Calculated properties

| crystal | space group | method | result |
|---|---|---|---|
| Ba6GaI5 | C2/m | r²SCAN+rVV10 | mean Bader charge on barium atoms 1.19 e; mean Bader charge on gallium atoms -2.28 e; mean Bader charge on iodine atoms -0.97 e |
| C₁₀H₆Cu₃N₁₆O₄ | P2₁/c | r²SCAN+rVV10 | mean Bader charge on copper atoms 1.13 e; mean Bader charge on carbon atoms 0.83 e; mean Bader charge on oxygen atoms -1.23 e; mean Bader charge on nitrogen atoms -0.48 e; mean Bader charge on hydrogen atoms 0.16 e |
| dreyerite (BiO₄V) | - | r2SCAN | mean Bader charge on bismuth atoms 2.16 e; mean Bader charge on vanadium atoms 2.25 e; mean Bader charge on oxygen atoms -1.10 e |
| C₁₃H₁₀F₃NO₂ | P1̄ | r²SCAN+rVV10 | mean Bader charge on carbon atoms 0.37 e; mean Bader charge on hydrogen atoms 0.09 e; mean Bader charge on oxygen atoms -1.20 e; mean Bader charge on nitrogen atoms -1.29 e; mean Bader charge on fluorine atoms -0.68 e |
| CaY₇ | Fm3̄m | r2SCAN | mean Bader charge on calcium atoms 1.07 e; mean Bader charge on yttrium atoms -0.07 e |
| CoGeHo | Pnma | r2SCAN | mean Bader charge on holmium atoms 1.50 e; mean Bader charge on cobalt atoms -0.50 e; mean Bader charge on germanium atoms -0.99 e |
| Po₃Rb₂U | C2/m | r²SCAN+rVV10 | mean Bader charge on rubidium atoms 0.76 e; mean Bader charge on uranium atoms 1.67 e; mean Bader charge on polonium atoms -1.06 e |
| GeHg₂S₄ | I4̄2m | r²SCAN+rVV10 | mean Bader charge on mercury atoms 0.60 e; mean Bader charge on germanium atoms 1.42 e; mean Bader charge on sulfur atoms -0.66 e |
| Cu2SnF8 | C2/m | r²SCAN+U | mean Bader charge on copper atoms 1.48 e; mean Bader charge on tin atoms 2.87 e; mean Bader charge on fluorine atoms -0.73 e |
| MoO₃Sr | C2/m | r²SCAN+U | mean Bader charge on strontium atoms 1.63 e; mean Bader charge on molybdenum atoms 2.33 e; mean Bader charge on oxygen atoms -1.32 e |
| CaPdGa5 | P4/mmm | r2SCAN | mean Bader charge on calcium atoms 1.26 e; mean Bader charge on palladium atoms -0.96 e; mean Bader charge on gallium atoms -0.06 e |
| AgBrCl₃Rb₂ | Amm2 | r²SCAN+rVV10 | mean Bader charge on rubidium atoms 0.86 e; mean Bader charge on silver atoms 0.72 e; mean Bader charge on bromine atoms -0.54 e; mean Bader charge on chlorine atoms -0.63 e |
| In8SnBi6 | R-3 | r²SCAN+rVV10 | mean Bader charge on indium atoms 0.21 e; mean Bader charge on tin atoms 0.16 e; mean Bader charge on bismuth atoms -0.31 e |
| C₁₆H₁₉NO₃ | P1̄ | r²SCAN+rVV10 | mean Bader charge on carbon atoms 0.15 e; mean Bader charge on hydrogen atoms 0.08 e; mean Bader charge on oxygen atoms -1.06 e; mean Bader charge on nitrogen atoms -0.61 e |
| AuS₂Sc₄ | Cmcm | r2SCAN | mean Bader charge on scandium atoms 1.47 e; mean Bader charge on gold atoms -2.48 e; mean Bader charge on sulfur atoms -1.70 e |
| Bi₂SnZr₆ | P6̄2m | r2SCAN | mean Bader charge on zirconium atoms 0.92 e; mean Bader charge on tin atoms -2.03 e; mean Bader charge on bismuth atoms -1.75 e |